DFT results

Crystal & Space group & Case & Theory & Result \\
\hline
AgAsO3(11-26) & #148 & - & r²SCAN & γ_surf 0.5 J m-2 \\
Gd4Te7 & #3 & - & HSE06 & computed energy band gap 0.4 eV \\
Sc2GeTe4 & #12 & temperature: 300, bands: hse06, carriers: holes, doping: 19 & strained cells' levels (r2SCAN, without spin-orbit coupling) & valence-band deformation potential 1.4 eV \\
ZnAl2GeN4 & #31 & temperature: 300 & r²SCAN & r2SCAN BTE lattice thermal conductivity along c at 300 K 75.94 W m⁻¹ K⁻¹ \\
BaSe2S & P21 & - & r²SCAN & modulus of rigidity 22 GPa; Young's modulus 55 GPa \\
CaTeO3 & P21 & - & HSE06 & computed energy band gap 4.1 eV \\
Zn4OS3 & #215 & - & PBEsol, with HSE06's band energies & momentum scattering time of holes 20 fs; μh (best axis, full matrix elements) 32 cm² V⁻¹ s⁻¹; absolute value of the Seebeck coefficient S at p = 10¹⁸ cm⁻³ (p-type, same model) 540 μV K⁻¹; valence-band DOS mass m*_DOS based on HSE06 band energies 1.84 mₑ; μ(m*_DOS/m0)^(3/2) for electrons 40 cm² V⁻¹ s⁻¹; hole mobility weighted by the density-of-states effective mass to the power 3/2 80 cm² V⁻¹ s⁻¹ \\
Fe5(PO4)4 & #2 & - & r2SCAN+U, with HSE06's ε∞ & highest phonon frequency at Γ with the non-analytical term correction 1204 cm⁻¹ \\